Calculated properties

PBEsol run on TiMo3As8 (space group Pm) finished: DOS near EF (about ±0.4 eV) = 0.420 states/eV per atom
r2SCAN run on RhSn4 (space group P3121), at 1 GPa finished: DOS near EF (about ±0.4 eV) = 0.282 states/eV per atom
PBEsol run on CsUTiTe5 (space group Pmma), +1.6% biaxial strain in the (001) plane finished: DOS near EF (about ±0.4 eV) = 0.920 states/eV per atom, spin polarization P close to the Fermi level = 61.88 %, maximum site-projected spin moment = 1.738 μ_B, average in-plane normal stress (+ tensile, − compressive) = 0.961 GPa
r2SCAN run on Nb3Co4Ge4 (space group Immm, #71) finished: DOS near EF (about ±0.4 eV) = 0.623 states/eV per atom
r²SCAN+rVV10 run on Ti2ZrMoS8 (space group P2/m, #10), on the lattice of Ti2ZrMoSe8 finished: DOS near EF (about ±0.4 eV) = 0.236 states/eV per atom, spin polarization P close to the Fermi level = 83.96 %, maximum site-projected spin moment = 1.577 μ_B
vdW-DF-cx run on ordered Zr2Zn0.5Cd0.5 (space group P4/nmm, #129) finished: DOS near EF (about ±0.4 eV) = 0.963 states/eV per atom
r2SCAN run on NbPt3S3Se5 (space group P3m1, #156), +0.75% uniaxial strain along [0001] finished: DOS near EF (about ±0.4 eV) = 0.292 states/eV per atom
PBEsol run on ScHf2Fe9 (space group R-3m, #166), +4.5% biaxial strain in the (0001) plane, other dimensions held finished: DOS near EF (about ±0.4 eV) = 0.937 states/eV per atom, spin polarization P close to the Fermi level = -1.97 %, maximum site-projected spin moment = 2.217 μ_B, average in-plane normal stress (+ tensile, − compressive) = 12.62 GPa
LDA run on Cu6MgGe (space group Cmmm, #65), Cmmm order finished: DOS near EF (about ±0.4 eV) = 0.255 states/eV per atom
HSE06 run on Y6Rh2Al5InGe4 (space group Amm2, #38) finished: DOS near EF (about ±0.4 eV) = 0.230 states/eV per atom
r2SCAN run on Cs2MoI3Br3 (space group P-3m1, #164), +2% biaxial strain in the (0001) plane, other dimensions held finished: DOS near EF (about ±0.4 eV) = 0.492 states/eV per atom, spin polarization P close to the Fermi level = 76.00 %, maximum site-projected spin moment = 1.908 μ_B, E(ε) − E(0) = 2.630 meV/atom, average in-plane normal stress (+ tensile, − compressive) = 0.575 GPa
r²SCAN+rVV10 run on Sn2Re2Se5Te3 (space group P3m1, #156), at 6 GPa (remark: doubtful: the average over energy may be far from the value at the Fermi level itself, and can even change the other way) finished: DOS near EF (about ±0.4 eV) = 0.538 states/eV per atom
PBEsol+SOC run on Pu3Pb (space group P4mm) finished: DOS near EF (about ±0.4 eV) = 3.145 states/eV per atom, maximum site-projected spin moment = 4.806 μ_B, magnitude of the largest atomic orbital magnetic moment = 2.141 μ_B
rMS-RPBEl run on Ti4Ru2NiAl9 (space group P4mm), +1% uniaxial strain along [001] finished: DOS near EF (about ±0.4 eV) = 0.661 states/eV per atom
HSE06 run on Ru6Cu2IrCo6 (space group Cm, #8) (remark: not the ground state) finished: DOS near EF (about ±0.4 eV) = 0.487 states/eV per atom, spin polarization P close to the Fermi level = -19.45 %, maximum site-projected spin moment = 2.333 μ_B
PBEsol+SOC run on MnCuCo4Sn2 (space group P4/mmm, #123), +1.5% biaxial strain in the (001) plane finished: DOS near EF (about ±0.4 eV) = 0.921 states/eV per atom, maximum site-projected spin moment = 3.068 μ_B, magnitude of the largest atomic orbital magnetic moment = 0.035 μ_B